Calculated properties

- Cd5ZnSTe5 in Pmm2: PET-OMat-S (machine-learned potential) formation energy from the elements -0.48 eV/atom